First-principles data

With r2SCAN, we obtain for SnZnN2 (No. 115) (temperature: 300) a lattice thermal conductivity along the c axis at 300 K (BTE, r2SCAN) of 51.32 W/(m·K).
With r²SCAN+rVV10, we obtain for AlN (temperature: 300, grain: 20) a lattice thermal conductivity along the c axis at 300 K (BTE, r2SCAN) of 320.41 W/(m·K). In experiments on it, the thermal conductivity is 180 W/(m K) (ceramic, sintered).
With r²SCAN+rVV10, we obtain for CdSeS (No. 198) (temperature: 300) a lattice thermal conductivity along the c axis at 300 K (BTE, r2SCAN) of 2.09 W/(m·K).
With r2SCAN, we obtain for YTm3O6 (No. 206) (temperature: 300) a lattice thermal conductivity along the c axis at 300 K (BTE, r2SCAN) of 13.18 W/(m·K).
With r²SCAN+rVV10, we obtain for MoP2S2 (No. 156) (temperature: 300) a lattice thermal conductivity along the c axis at 300 K (BTE, r2SCAN) of 0.73 W/(m·K).
With r2SCAN, we obtain for Na2LaAgB2O6 (No. 14) (temperature: 300) a lattice thermal conductivity along the c axis at 300 K (BTE, r2SCAN) of 0.93 W/(m·K).
Calculations on Zn2SrAs2 (No. 164) (temperature: 300) with r2SCAN yield a lattice thermal conductivity along the c axis at 300 K (BTE, r2SCAN) of 3.28 W/(m·K).
Calculations on Ta3CuO8 (No. 14) (temperature: 300) with r2SCAN yield a lattice thermal conductivity along the c axis at 300 K (BTE, r2SCAN) of 5.65 W/(m·K).
Calculations on HgCd3Se4 (P-43m) (temperature: 300) with r²SCAN+rVV10 yield a lattice thermal conductivity along the c axis at 300 K (BTE, r2SCAN) of 1.15 W/(m·K).
Calculations on GaSiCN (No. 156) (temperature: 300) with r2SCAN yield a lattice thermal conductivity along the c axis at 300 K (BTE, r2SCAN) of 172.82 W/(m·K).
With r2SCAN, we obtain for UBiBaKO7 (No. 74) (temperature: 300) a lattice thermal conductivity along the c axis at 300 K (BTE, r2SCAN) of 1.35 W/(m·K).
With r2SCAN, we obtain for sphalerite-type CdSe (temperature: 300, grain: 50) a lattice thermal conductivity along the c axis at 300 K (BTE, r2SCAN) of 8.25 W/(m·K) and a bulk-normalised phonon thermal conductivity κph/κph,bulk at grain size d = 50 nm and T = 300 K (r2SCAN) of 31 %. In experiments on CdSe (hexagonal, point group 6mm, P63mc), the thermal conductivity is 6.9 W/(m K) (single crystal, along c, 293 K).
With r2SCAN, we obtain for α-LaB3O6 (temperature: 300) a lattice thermal conductivity along the c axis at 300 K (BTE, r2SCAN) of 3.49 W/(m·K).
With r2SCAN, we obtain for GaSb (temperature: 300) a lattice thermal conductivity along the c axis at 300 K (BTE, r2SCAN) of 37.89 W/(m·K). In the lab, GaSb (F-43m) shows a thermal conductivity of 0.35 W/(cm K) (cubic, 298 K).
Calculations on PbCoPa (No. 216) (temperature: 300) with r2SCAN yield a lattice thermal conductivity along the c axis at 300 K (BTE, r2SCAN) of 9.34 W/(m·K).
Calculations on KSi2P3 (No. 15) (temperature: 300) with r2SCAN yield a lattice thermal conductivity along the c axis at 300 K (BTE, r2SCAN) of 0.89 W/(m·K).
With r2SCAN, we obtain for Be2MgO3 (No. 44) (temperature: 300) a lattice thermal conductivity along the c axis at 300 K (BTE, r2SCAN) of 39.06 W/(m·K).
With r²SCAN+rVV10, we obtain for PdBr2 (No. 58) (temperature: 300) a lattice thermal conductivity along the c axis at 300 K (BTE, r2SCAN) of 4.26 W/(m·K).
With r2SCAN, we obtain for Pt5Pd3Se8 (No. 81) (temperature: 300, grain: 50) a lattice thermal conductivity along the c axis at 300 K (BTE, r2SCAN) of 11.14 W/(m·K) and a bulk-normalised phonon thermal conductivity κph/κph,bulk at grain size d = 50 nm and T = 300 K (r2SCAN) of 30 %.
Calculations on AlSbO4 (No. 65) (temperature: 300) with r2SCAN yield a lattice thermal conductivity along the c axis at 300 K (BTE, r2SCAN) of 58.40 W/(m·K).
Calculations on RaLa2ZnTe5 (I4/mcm) (temperature: 300) with r2SCAN yield a lattice thermal conductivity along the c axis at 300 K (BTE, r2SCAN) of 0.51 W/(m·K).
Calculations on ZnBe7O8 (Cmc21) (temperature: 300) with r2SCAN yield a lattice thermal conductivity along the c axis at 300 K (BTE, r2SCAN) of 59.52 W/(m·K).
Calculations on HfBa6O8 (No. 225) (temperature: 300) with r2SCAN yield a lattice thermal conductivity along the c axis at 300 K (BTE, r2SCAN) of 1.84 W/(m·K).
With r2SCAN, we obtain for Al2Si2O7 (No. 15) (temperature: 300) a lattice thermal conductivity along the c axis at 300 K (BTE, r2SCAN) of 23.41 W/(m·K).
With r2SCAN, we obtain for chalcopyrite BeSiN2 (temperature: 300, grain: 20) a lattice thermal conductivity along the c axis at 300 K (BTE, r2SCAN) of 205.05 W/(m·K).
Calculations on Y2O2Te (No. 164) (temperature: 300) with r2SCAN yield a lattice thermal conductivity along the c axis at 300 K (BTE, r2SCAN) of 9.90 W/(m·K).
With r2SCAN, we obtain for 2H-AlAuO2 (temperature: 300) a lattice thermal conductivity along the c axis at 300 K (BTE, r2SCAN) of 34.97 W/(m·K).
With r²SCAN+rVV10, we obtain for PdSeS (No. 19) (temperature: 300) a lattice thermal conductivity along the c axis at 300 K (BTE, r2SCAN) of 2.05 W/(m·K).
Calculations on BeZnTe2 (No. 115) (temperature: 300, grain: 20) with r2SCAN yield a lattice thermal conductivity along the c axis at 300 K (BTE, r2SCAN) of 17.68 W/(m·K).
Calculations on orthorhombic ZnGeN2 (Pna21) (temperature: 300) with r2SCAN yield a lattice thermal conductivity along the c axis at 300 K (BTE, r2SCAN) of 65.15 W/(m·K) and a r2SCAN isotope effect P = (κ_pure − κ_nat)/κ_nat on the lattice thermal conductivity at 300 K of 8.0 %.
With r²SCAN+rVV10, we obtain for LaTlSe2 (No. 227) (temperature: 300) a lattice thermal conductivity along the c axis at 300 K (BTE, r2SCAN) of 1.16 W/(m·K).
Calculations on BeSiS3 (I-42d) (temperature: 300) with r²SCAN+rVV10 yield a lattice thermal conductivity along the c axis at 300 K (BTE, r2SCAN) of 19.25 W/(m·K).